crystal  space group  case  method  result
rhombohedral CdHgAsBr  R3m, #160  -3.6% axial strain along [0001] at fixed cross-section  r²SCAN  total energy per atom referenced to zero strain 6.920 meV/atom; tension-positive uniaxial stress -1.973 GPa
cubic Y4Sb2Te3  P-43m, #215  -  PET-MAD-S 1.6 (machine-learned potential)  lowest Γ-point phonon frequency excluding acoustic modes (imaginary reported as negative) 38.47 1/cm